PET-OMat-S (machine-learned potential) run on KNa₂N₉ in C2/m, no. 12 finished: aggregate shear-wave velocity V_S = 2.215 km s⁻¹, θ_D from the mean sound velocity = 287.7 K
HSE06+BSE run on CsHO in Cmc2₁, no. 36 finished: index of refraction at 589 nm (excitons included) = 1.808
r²SCAN run on B₃N₂As in I-4m2, no. 119, uniaxially strained by +2.25% along [110] finished: total energy per atom referenced to zero strain = 5.842 meV atom⁻¹, stress along the uniaxial loading direction (positive for tension) = 10.51 GPa
GGA-PBEsol run on ZrAuAl in P6₃/mmc, no. 194, uniaxially strained by -3% along [11-20] finished: lowest ω_opt(Γ) (< 0 if imaginary) = -103.0 cm^-1
GGA-PBEsol run on SrAl₄S₇ in C2/c, no. 15, uniaxially strained by +2% along [010] (remark: without LO-TO splitting) finished: ω_max(Γ) = 515 cm^-1
HSE run on Mg2CdHgZnSe5 in Cm finished: computed bandgap energy = 1.95 eV
rev-vdW-DF2 run on TaNbRh₄Al₆ in I4/mmm, no. 139 finished: mean atomic volume = 14.5 Å³/atom
LDA run on silver metaborate in I-42d, no. 122 finished: ΔH_f = -1.77 eV/atom